Computed values

Q: What does MS2 give for TlSe (Fm-3m, cubic) (remark: doubtful: it includes the strain energy of another functional's geometry)?
A: The energy relative to the I4/mcm phase is 26.76 meV per atom.

Q: What does DFT-PBEsol give for cubic LaAlO3 (Pm-3m) (remark: doubtful: it includes the strain energy of another functional's geometry)?
A: The energy relative to the I4/mcm phase is 5.10 meV per atom.

Q: What does PET-MAD-S 1.6 (machine-learned potential) give for TlAlF$_4$ (P4/mmm, tetragonal)?
A: The energy relative to the I4/mcm phase is 4.40 meV per atom.

Q: What does DFT-PBE give for TlAlH4 (P4/mmm)?
A: The energy relative to the I4/mcm phase is 2.34 meV per atom.

Task: estimate the DFT-r2SCAN result for SrHfO3 (Imma) (remark: doubtful: it includes the strain energy of another functional's geometry).
Answer: energy relative to the I4/mcm phase -2.12 meV per atom

Q: What does DFT (LDA) give for rock-salt InSe (Fm-3m) (remark: doubtful: it includes the strain energy of another functional's geometry)?
A: The energy relative to the I4/mcm phase is -42.70 meV per atom.